DFT results

At the PET-MAD-S 1.6 (machine-learned potential) level, CGeSi3 in R3m shows an incompressibility of 109 GPa. According to PBEsol, SnPb3CGe3 in P3m1 has an incompressibility of 51 GPa.